Relaxed structures from a DFT study of interstitial H next to interstitial H in ZrSiO4 (I41/amd)

They can include metastable forms, forms that only their symmetry keeps from distorting, and reference structures, such as a clean host or a free molecule. Many lattices were held, and may come from another functional. Learned potentials proposed many of the starting structures, and made any amorphous part.

A supercell with the defect (2 H, 120 O, 30 Si and 30 Zr atoms, charge -1, net moment 1 μB), relaxed in HSE06:
182
Lattice="-9.9342 3.3114 -8.982 3.3114 9.9342 8.982 9.9342 -3.3114 -8.982" pbc="T T T"
O 0.007 0.434 -16.789
Si 0.012 1.653 -15.711
O -1.201 1.647 -14.631
O 1.232 1.657 -14.635
Zr -3.306 1.653 -14.234
O 3.317 -0.435 -13.787
O 0.035 3.747 -13.129
Zr 0.007 1.658 -12.714
O -4.524 1.64 -12.298
O -2.081 1.641 -12.291
O 2.104 1.66 -12.29
O 2.12 4.957 -11.633
Zr 6.629 -1.666 -11.215
Si -3.305 1.644 -11.224
Si 3.318 1.656 -11.206
Zr 0.027 4.954 -11.211
O 0.013 0.432 -10.796
O -6.607 2.868 -10.792
O 0.014 2.863 -10.796
O 3.327 7.054 -10.155
O 3.314 0.429 -10.142
O -3.314 2.857 -10.138
O 3.317 2.871 -10.122
Si 0.013 1.648 -9.718
Si 6.629 1.649 -9.718
Zr -3.292 4.95 -9.722
Zr 3.336 4.957 -9.714
O 5.411 -1.694 -9.313
O 7.845 -1.681 -9.31
O 1.234 4.934 -9.296
O -5.392 4.96 -9.311
O -1.201 4.961 -9.288
O 5.429 4.975 -9.297
O 5.4 1.659 -8.662
O 1.225 8.263 -8.652
O -1.213 1.648 -8.649
O 1.225 1.649 -8.638
Si 6.627 -1.704 -8.228
Zr -3.312 1.646 -8.228
Zr 3.332 1.619 -8.198
Si -6.609 4.959 -8.231
Si 0.016 4.95 -8.219
Zr 3.315 8.283 -8.235
O 3.266 -0.496 -7.851
O 3.249 6.196 -7.855
O -3.304 3.74 -7.804
O -3.306 6.171 -7.806
O 3.391 3.759 -7.734
O 6.738 3.805 -7.152
O -6.605 6.175 -7.151
O 6.648 6.222 -7.168
O 6.616 -0.526 -7.135
O -6.612 3.745 -7.15
O -0.002 3.736 -7.141
O 0.018 6.168 -7.143
Zr -0.008 1.644 -6.73
Zr 6.655 1.62 -6.714
Si -3.307 4.957 -6.726
Si 3.302 5.037 -6.719
Zr 0.01 8.257 -6.726
O 4.431 1.341 -6.339
O -2.096 1.646 -6.31
O 8.816 1.632 -6.339
O -4.524 1.657 -6.308
O 2.043 1.65 -6.297
O -4.512 8.263 -6.315
O -2.081 8.255 -6.309
O 2.101 8.272 -6.31
O 4.528 8.285 -6.306
H 5.106 3.244 -6.16
O 2.076 4.953 -5.651
O -4.523 4.956 -5.648
O -2.091 4.96 -5.649
O 8.75 4.993 -5.634
O 4.467 5.333 -5.631
H 4.976 3.368 -5.442
Zr 6.63 4.943 -5.253
Si 3.273 1.582 -5.239
Si -3.309 1.651 -5.229
Si 9.985 1.651 -5.232
Zr -6.615 4.964 -5.228
Zr -0.002 4.953 -5.225
Si -3.299 8.262 -5.234
Si 3.312 8.286 -5.227
O -0.002 0.429 -4.807
O 6.652 0.401 -4.778
O -0.014 2.866 -4.806
O 0.013 7.049 -4.806
O -6.595 7.054 -4.808
O 6.642 7.065 -4.817
O 0.012 9.485 -4.818
O 6.862 2.855 -4.746
O 3.34 2.849 -4.2
O -3.306 2.869 -4.153
O -3.304 7.047 -4.156
O -3.306 9.478 -4.155
O 3.327 9.511 -4.157
O 3.251 0.414 -4.11
O 9.971 2.863 -4.145
O 3.256 7.102 -4.111
Zr 3.309 4.997 -3.75
Si 0.004 1.648 -3.731
Si 6.694 1.629 -3.719
Zr -3.309 4.958 -3.725
Zr 9.935 4.959 -3.74
Si -6.6 8.271 -3.732
Si 0.01 8.274 -3.737
Si 6.631 8.272 -3.737
O 5.408 4.919 -3.334
O -5.4 4.969 -3.305
O -1.214 4.96 -3.31
O 1.219 4.959 -3.316
O 7.854 4.989 -3.309
O -1.21 1.649 -2.651
O 1.224 1.66 -2.657
O 5.439 1.656 -2.672
O -1.211 8.27 -2.668
O 5.41 8.268 -2.662
O 7.846 8.275 -2.656
O 7.877 1.583 -2.603
O -5.386 8.267 -2.649
O 1.218 8.289 -2.649
Si 6.625 4.947 -2.251
Zr 3.333 1.649 -2.249
Si 0.005 4.961 -2.233
Zr -3.296 8.269 -2.237
Zr 3.313 8.281 -2.234
O -3.314 3.743 -1.821
O 3.317 3.74 -1.837
O 9.943 3.734 -1.818
O -3.301 6.179 -1.821
O 3.321 6.172 -1.826
O 9.944 6.17 -1.821
O -3.311 10.371 -1.821
O 0.011 3.741 -1.163
O 6.641 3.731 -1.17
O 0.013 6.184 -1.166
O 6.607 6.163 -1.169
O 0.005 10.365 -1.16
Si 3.318 4.95 -0.751
Zr 0.011 1.656 -0.742
Si 9.941 4.953 -0.744
Zr 0.011 8.272 -0.744
Zr 6.625 8.26 -0.749
Si -3.306 11.585 -0.738
O -2.075 8.309 -0.351
O 2.11 1.647 -0.328
O 2.103 8.272 -0.321
O 4.529 8.254 -0.332
O -2.066 4.949 0.305
O 4.54 4.945 0.324
O 8.721 4.944 0.33
O 2.106 4.956 0.331
O -4.526 11.588 0.336
O -2.088 11.587 0.337
Zr 6.633 4.948 0.746
Zr 0.001 4.962 0.77
Si -3.272 8.306 0.751
Si 3.321 8.266 0.755
O 0.027 2.859 1.165
O 6.635 7.026 1.176
O 0.018 7.066 1.171
O 0.011 9.494 1.175
O 3.329 7.049 1.831
O 9.943 7 1.816
O 3.317 9.483 1.831
Zr 3.333 4.956 2.246
Si 6.625 8.253 2.245
Si 0.014 8.278 2.255
Zr -3.309 11.585 2.264
O 1.285 4.964 2.689
O 7.834 8.249 3.332
O 1.238 8.268 3.325
O 5.41 8.266 3.326
Zr 3.321 8.269 3.751
O 3.343 6.179 4.176
O 0.015 10.373 4.835
Zr 6.631 8.26 5.251
O 2.102 8.273 5.663
O 4.537 8.274 5.664
Si 3.319 8.274 6.739
O 3.319 9.491 7.819
